Compound & Method & Remark & Harmonic average of the effective mass of holes over crystal directions [m₀] \\
\hline
vacancy-ordered double perovskite cesium tin(IV) iodide & revPBE & doubtful & 1.459 \\